Calculated properties

* m-hafnium oxide, defect pair of an aluminum-on-hafnium substitution and a sulfur-on-oxygen substitution, charge +3, on the O site with 3 Hf at 2.04 to 2.14 Å: r2SCAN Bader charge of O (one atom 3.2 Å from the defect's centre) -1.30 e, Bader charge of O (one atom 3.3 Å from the defect's centre) -1.30 e, Bader charge of O (one atom 3.4 Å from the defect's centre) -1.30 e, Bader charge of O (one atom 3.5 Å from the defect's centre) -1.42 e, Bader charge of Hf (one atom 3.6 Å from the defect's centre) 2.68 e, Bader charge of Hf (mean over 2 atoms 3.7 Å from the defect's centre, the lower in value of 2 sorts there) 2.63 e